With PET-OMat-S (machine-learned potential), we obtain for monoclinic rubidium iron telluride (RbFeTe2) (space group C2/c) (+1.5% biaxial strain in the (100) plane) a V/N of 35.8 Å^3/atom.
Calculations on Na2Mn2AsSb (space group P4mm) (+2.4% uniaxial strain along [110], other dimensions held) with DFT-PBEsol (remark: doubtful: the gap is so narrow that the bands may be inverted) yield an electron effective mass m* of 2.04 m_0.